Within DFT (r2SCAN), Al$_2$Ge$_2$O$_7$ (C2/m) is found to have an average Bader charge of Al of 2.59 e, an average Bader charge of Ge of 2.57 e and an average Bader charge of O of -1.48 e.
C2 Cu1 Sn1 Ti4 (P6̄m2, No. 187) was studied in DFT (r2SCAN), where its average Bader charge of Ti equals 1.50 e, its average Bader charge of Cu equals -1.00 e, its average Bader charge of Sn equals -0.87 e and its average Bader charge of C equals -2.07 e.
Within DFT (r2SCAN), Ag$_{13}$Ga$_5$ (Pm) is found to have an average Bader charge of Ag of -0.09 e and an average Bader charge of Ga of 0.22 e.
CuAg$_3$Zn$_4$ (P4/mmm) was studied in DFT (r2SCAN), where its average Bader charge of Cu equals -0.20 e, its average Bader charge of Ag equals -0.28 e and its average Bader charge of Zn equals 0.26 e.